First-principles data

Ti2TaAl (P4/mmm) was studied in DFT-PBEsol, where its density of states within about 0.2 eV of the Fermi energy equals 1.037 states/eV per atom, its mean magnitude of the group velocity on the Fermi surface equals 3.356 10⁵ m/s, its modulus of rigidity (Hill average) equals 55.00 GPa, its E_Hill equals 145.1 GPa, its elastic stiffness coefficient c11 equals 171.9 GPa and its elastic stiffness coefficient c12 equals 135.5 GPa.
Within DFT-PBEsol, hexagonal FeB (P-6m2) (under uniaxial strain of +0.75% in the [1-100] direction) is found to have a density of states within about 0.2 eV of the Fermi energy of 0.439 states/eV per atom, a mean magnitude of the group velocity on the Fermi surface of 3.651 10⁵ m/s, an E_strain of 0.548 meV per atom and a σ_uniaxial (tensile > 0) of 2.922 GPa.
rhombohedral WTlF6 (R-3) was studied in DFT (LDA), where its density of states within about 0.2 eV of the Fermi energy equals 1.969 states/eV per atom.
Within DFT-PBEsol, orthorhombic PdAu4 (Immm) is found to have a density of states within about 0.2 eV of the Fermi energy of 0.355 states/eV per atom.
Within hybrid DFT (HSE06), tetragonal Ir5GaAl4 (P4/mmm) is found to have a density of states within about 0.2 eV of the Fermi energy of 0.170 states/eV per atom.
Within hybrid DFT (HSE06), C40 TiSi2 (P6222) (under biaxial strain of +2% in the (10-10) plane) is found to have a density of states within about 0.2 eV of the Fermi energy of 0.316 states/eV per atom, an E_strain of 13.78 meV per atom and a mean biaxial stress (tension positive) of 7.749 GPa.
orthorhombic Mg2PtPd3 (Cmmm) (under biaxial strain of +1.5% in the (001) plane) was studied in HSE12s, where its density of states within about 0.2 eV of the Fermi energy equals 0.262 states/eV per atom, its E_strain equals 1.089 meV per atom and its mean biaxial stress (tension positive) equals 0.946 GPa.
tetragonal SrCaAu4Sn4 (P4mm) was studied in TM (remark: doubtful: the k-mesh, or the interpolation on it, may be too coarse), where its density of states within about 0.2 eV of the Fermi energy equals 0.398 states/eV per atom.
tetragonal Ni2W2Si3Ge (P4mm) was studied in optPBE-vdW, where its density of states within about 0.2 eV of the Fermi energy equals 0.786 states/eV per atom.
trigonal Ru4PtNi (P3m1) was studied in DFT (LDA), where its density of states within about 0.2 eV of the Fermi energy equals 1.015 states/eV per atom.
Within DFT-PBEsol, tetragonal Hf8V (I4/mmm) is found to have a density of states within about 0.2 eV of the Fermi energy of 1.499 states/eV per atom.
Within mBEEF, Ge2BiSbSe6 (Cm) is found to have a density of states within about 0.2 eV of the Fermi energy of 0.306 states/eV per atom.
tetragonal CrIr (P4/mmm) (constrained to the VIr lattice) was studied in DFT-PBEsol, where its density of states within about 0.2 eV of the Fermi energy equals 1.049 states/eV per atom, its mean magnitude of the group velocity on the Fermi surface equals 3.777 10⁵ m/s, its modulus of rigidity (Hill average) equals 170.4 GPa, its E_Hill equals 418.1 GPa, its elastic stiffness coefficient c11 equals 527.9 GPa and its elastic stiffness coefficient c12 equals 61.42 GPa.
Co3Al4 (I4/mmm) was studied in r2SCAN+SOC, where its density of states within about 0.2 eV of the Fermi energy equals 0.283 states/eV per atom, its maximum spin magnetic moment on a single atom equals 1.521 Bohr magnetons and its largest absolute orbital contribution to an atom's magnetic moment equals 0.050 Bohr magnetons.
tetragonal La2Li3AlGa4 (P-4m2) was studied in WC, where its density of states within about 0.2 eV of the Fermi energy equals 0.622 states/eV per atom.
Within DFT-PBEsol, tetragonal Mn2B (I4/mcm) (+3% strain along the [100] axis, no transverse cell relaxation) is found to have a density of states within about 0.2 eV of the Fermi energy of 0.812 states/eV per atom, an E_strain of 12.00 meV per atom and a σ_uniaxial (tensile > 0) of 15.42 GPa.
Within DFT-PBEsol, A15 Ta3Sn (at 8 gigapascals) is found to have a density of states within about 0.2 eV of the Fermi energy of 1.144 states/eV per atom.
hexagonal WGe2 (P6222) was studied in SCAN, where its density of states within about 0.2 eV of the Fermi energy equals 0.195 states/eV per atom.
rhombohedral V2Mo3 (R-3m) was studied in DFT-PBEsol, where its density of states within about 0.2 eV of the Fermi energy equals 0.612 states/eV per atom.
Within vdW-DF-cx, Sc4ZrAg5 (P4/mmm) is found to have a density of states within about 0.2 eV of the Fermi energy of 0.971 states/eV per atom.
Within DFT (r2SCAN), tetragonal CoRuNi2Si4 (P4mm) (remark: doubtful: the average over energy may be far from the value at the Fermi level itself, and can even change the other way) is found to have a density of states within about 0.2 eV of the Fermi energy of 0.393 states/eV per atom.
Within GFN1-xTB (tight binding), SnSi8C (R3m) is found to have a density of states within about 0.2 eV of the Fermi energy of 0.161 states/eV per atom.
tetragonal Y2Pb (P4/nmm) (constrained to the Y2Sb lattice) was studied in DFT (r2SCAN), where its density of states within about 0.2 eV of the Fermi energy equals 0.513 states/eV per atom, its modulus of rigidity (Hill average) equals 42.13 GPa, its E_Hill equals 105.2 GPa, its elastic stiffness coefficient c11 equals 105.9 GPa, its elastic stiffness coefficient c12 equals 54.49 GPa and its elastic stiffness coefficient c13 equals 38.22 GPa.
orthorhombic ZrAu3 (Pmmn) was studied in optB88-vdW, where its density of states within about 0.2 eV of the Fermi energy equals 0.525 states/eV per atom.